First-principles data

FePbNaO₄ (space group Pmc2₁, no. 26)
functional: r2SCAN+U
mean Bader effective charge Q_B of Na: 0.88 e
mean Bader effective charge Q_B of Pb: 2.08 e
mean Bader effective charge Q_B of Fe: 1.92 e
mean Bader effective charge Q_B of O: -1.22 e

VRhCs₂S₄ (space group Fddd, no. 70)
functional: HSE06
computed band gap: 1.48 eV

Ti5Nb2Mo5 (space group C2/m)
functional: r²SCAN
real part ε_1 of the complex permittivity for 633 nm light: -3.9
imaginary part of the dielectric function at 633 nm: 25

Hf4NiZn (space group P4/mcc)
functional: r²SCAN
principal EFG component V_zz at the Hf site: -12.3 ×10²¹ V/m²
Hf quadrupolar asymmetry parameter η_Q: 0.65
magnitude of C_Q(Hf): 1001 MHz
position of the highest-frequency peak in the hafnium NQR spectrum: 205 MHz
principal EFG component V_zz at the Ni site: 0.90 ×10²¹ V/m²
Ni quadrupolar asymmetry parameter η_Q: 0.00

SnNbTi (space group P6₃/mmc, no. 194)
functional: r²SCAN
Fermi-level DOS projected onto Ti 3d orbitals (per eV per Ti atom): 1.25
Fermi-level DOS projected onto Nb 4d orbitals (per eV per Nb atom): 1.01
Fermi-level DOS projected onto Sn 5s orbitals (per eV per Sn atom): 0.019
Fermi-level DOS projected onto Sn 5p orbitals (per eV per Sn atom): 0.14

Zn₂Au₄Sr (space group I4/mmm, no. 139)
functional: r²SCAN
interband ε_2 at 0.5 eV: 37
interband ε_2 at 0.75 eV: 29
interband ε_2 at 1 eV: 33
interband ε_2 at 1.25 eV: 29
interband ε_2 at 1.5 eV: 29
interband ε_2 at 2 eV: 25

CuAcCl₄ (space group I4₁/a, no. 88)
functional: r2SCAN+rVV10
electron effective mass in the ab plane: 0.91 m₀
m_e*[001]: 2.8 m₀

CuGd₂KS₄ (space group Cmcm, no. 63)
functional: r²SCAN
hydrostatic pressure coefficient of the energy gap: -33.8 meV/GPa
computed change in band gap per unit volumetric strain: 1.87 eV
computed rate of change of the minimum vertical gap with the natural logarithm of volume: 1.53 eV
d ln μ/d ln V of the magnetic moment μ: 0.01
K: 55.3 GPa